Crystal	Symmetry	System	Method	Remark	Result	lab value
V6Nb	R-3	-	LDA	-	density of states within about 0.4 eV of the Fermi level 1.566 states/eV per atom	-
WC-type tungsten mononitride	-	point defect Al_W, 1/18 substitution	r²SCAN	-	lattice constant a 2.852 Å; lattice constant c 2.872 Å; mean distance from the doped site to its 6 nearest neighbours 2.128 Å; change in volume per atom -0.697 %	-
CaMgGa3 (100) surface	I-4m2	slab thickness = 8.5 Å	r2SCAN+D4	-	surface energy 1.02 J/m²	-
B2 ruthenium monosilicide	-	point defect Sb_Ru, 1/16 substitution	r²SCAN	-	lattice constant a 2.951 Å; mean distance from the doped site to its 8 nearest neighbours 2.707 Å; change in volume per atom 3.597 %	-
In2Ga4PAs5	P3m1	-	HSE06	-	computed widest gap near the Fermi level 0.783 eV; computed gap between filled and empty levels 0.783 eV	-
YAuAl	Pnma	point defect Cd_Au, 1/8 substitution	HSE06	-	substitution energy 1.37 eV	-
Hf3ZrTiN5	R3m	As substituting for N (site 2 of 5), 1 in 20	r2SCAN+SOC	doubtful: it includes the strain energy of another functional's geometry	substitution energy 5.27 eV	-
Sc6GaN7	I4/mmm	-	LDA	-	formation energy -2.02 eV per atom	-
germanium carbide	P3m1	point defect Al_Ge (site 5 of 5), 1/15 substitution	r²SCAN	-	lattice constant a 3.229 Å; lattice constant c 13.24 Å; mean distance from the doped site to its 4 nearest neighbours 2.001 Å; change in volume per atom 0.155 %	-
Pd4Al (001) surface	P213	slab thickness = 9.9 Å	LDA	-	work function 4.89 eV	-
In5GaTeSe5	Cm	two-dimensional crystal, 1-layer-thick film	PBEsol+D3(BJ)	doubtful	ionization energy 5.70 eV	-
MgHgS2 (010) surface	Pmc21	slab thickness = 7.0 Å	r²SCAN	-	surface energy 0.24 J/m²	-
Ga2AlAsTe3	Cm	-	PBEsol	-	elastic Debye temperature 234.0 K	-
NaRaIrH6 (110) surface	F-43m	slab thickness = 5.6 Å	r²SCAN	-	ionization energy 4.54 eV	-
HfPdGe	P63mc	neutral point defect V_Hf, 36-atom host supercell, chemical potentials taken from the elemental phases	HSE06	doubtful: it includes the strain energy of another functional's geometry	formation energy 3.55 eV	-
AuAl	Pnma	-	r²SCAN	doubtful: the cell's symmetry or starting geometry may have kept it from a lower structure	lattice constant a 6.176 Å; lattice constant b 3.547 Å; lattice constant c 6.298 Å	-
In7FeP8	P-4m2	far pair	PBEsol	doubtful: the cells may be in different spin or electronic states, so their differences needn't come from the stated change	interaction energy of the pair (negative for attraction) -0.091 eV	-
MnC2O6	R-3	two-dimensional crystal, 4-layer	r²SCAN	doubtful	hole mass (harmonic mean over directions) 1.342 m_e	-
L12 Pd3Sn	-	point defect Pb_Sn, 1/8 substitution	PBEsol	-	substitution energy 0.98 eV	-
W2SeTe3	P2/m	-	r2SCAN+rVV10	-	computed smallest direct gap 1.030 eV	-
Bi3InSe6	Cmc21	-	PET-OMat-S+D3(BJ) (machine-learned potential)	-	formation energy -0.35 eV per atom	-
In3Se2 (10-11) surface	R-3m	slab thickness = 10.5 Å	TM	-	density of states within about 0.2 eV of the Fermi level 0.271 states/eV per atom	-
LiCrSe2	-	film, in (11-20) orientation,, ≈7-Å-thick layer, film plane {110} in the underlying cubic frame, outermost Li exchanged for Na	PBEsol+DMFT	-	largest lasting moment of a d shell in the paramagnet 3.198 μB; largest instantaneous moment of a d shell 3.443 μB	-
NiAsO2	P1	-	r²SCAN	not the ground state	lattice constant a 3.956 Å; lattice constant b 5.188 Å; lattice constant c 5.586 Å	-
SrPt3Si2	P6/mmm	point defect In_Si, 1/12 substitution	HSE12	-	density of states within about 0.4 eV of the Fermi level 0.362 states/eV per atom	-
Sr2SnS3	C2/c	(001) surface, 7.9 Å film	r²SCAN	-	ionization energy 3.83 eV	-
Co2Pt2Ni3	Cm	-	BEEF-vdW	-	density of states within about 0.4 eV of the Fermi level 1.255 states/eV per atom; spin polarisation near the Fermi level -64.99 %; largest spin moment on one atom 1.792 μB	-
Ca2CuNiSi4	Imm2	-	PBEsol	-	longitudinal speed of sound in a polycrystal 6.176 km/s; transverse speed of sound in a polycrystal 3.482 km/s; elastic Debye temperature 445.6 K	-
MgMn2SnO6	R3	Cl substituting for O (site 1 of 2), 1 in 24	r²SCAN	-	net spin moment of the cell 33 μB; largest spin moment on one atom 4.199 μB	-
magnesium titanate (100) surface	P-1	slab thickness = 20.1 Å	HSE06	-	computed smallest direct gap 5.261 eV	bulk MgTiO3 (geikielite, R-3): band gap 3.7 eV
mercury indium sulfide	I41/amd	-	DD-r2SCANH	-	computed widest gap near the Fermi level 1.667 eV; computed gap between filled and empty levels 1.667 eV	HgIn2S4 (spinel, Fd-3m): band gap 2.0 eV
Hf3TiS4Se4	Cm	-	HSE03	-	computed band gap 0.78 eV	-